Simulation summary

With harmonic transition-state theory on optB88-vdW//rev-vdW-DF2, we obtain for the reaction Ru(cyclo[C(C(CH3)2)CHCHC(CH3)CHCH])* → Ru* + cyclo[C(C(CH3)2)CHCHC(CH3)CHCH]* on Ru(0001) (remark: the same calculation in rev-vdW-DF2 missed its lab check on barriers; the barrier may be too low, as DFT didn't follow the whole path) a log10 kf(200 °C) in s⁻¹ of 7.7, a log10 kf(300 °C) in s⁻¹ of 8.4, a log10 kf(400 °C) in s⁻¹ of 8.9 and a log10 of the reverse reaction rate per site in s⁻¹ at unit coverages and 300 °C of 5.0. Calculations on the splitting of surface-bound MoN into adsorbed molybdenum and nitrogen atoms on Mo(111) with harmonic transition-state theory on r2SCAN+rVV10//rev-vdW-DF2 (remark: the same calculation in rev-vdW-DF2 missed its lab check on barriers) yield a log10 kf(200 °C) in s⁻¹ of 3.8, a log10 kf(300 °C) in s⁻¹ of 5.4, a log10 kf(400 °C) in s⁻¹ of 6.5 and a log10 of the reverse reaction rate per site in s⁻¹ at unit coverages and 300 °C of 3.1. Calculations on Rh(111): cyclo[CH(O)CH2CH2CHCHCH2CH2CH]* → cyclo[CCH2CH2CH(O)CHCH2CH2CH]* + H* with harmonic transition-state theory on RPBE//rev-vdW-DF2 yield a log10 kf(200 °C) in s⁻¹ of 9.8, a log10 kf(300 °C) in s⁻¹ of 10.4, a log10 kf(400 °C) in s⁻¹ of 10.8 and a log10 of the reverse reaction rate per site in s⁻¹ at unit coverages and 300 °C of 6.7.